DFT results

Al at the Σ19 symmetric tilt GB in fcc Cu with boundary plane (331) and tilt axis [1-10], substituting for Cu, 3.59 solute atoms per nm² by PBEsol + Landauer transport (remark: the same calculation in r2SCAN missed its lab check on pure metals' clean boundaries; may not be converged) => impurity-induced excess boundary resistance (resistance × area) 0.074 fΩ m², specific resistance 0.326 fΩ m², mean reflection coefficient for electrons 27.4 %, area-normalized Landauer conductance 0.8396 ×10¹⁵ S/m²
Zn at the (20-21)[1-210] symmetric tilt grain boundary in hcp Ru, substituting for Ru, 1.39 solute atoms per nm² by PBEsol + Landauer transport (remark: the same calculation in r2SCAN missed its lab check on pure metals' clean boundaries; may not be converged) => impurity-induced excess boundary resistance (resistance × area) 0.088 fΩ m², specific resistance 0.560 fΩ m², mean reflection coefficient for electrons 45.6 %, area-normalized Landauer conductance 0.8134 ×10¹⁵ S/m²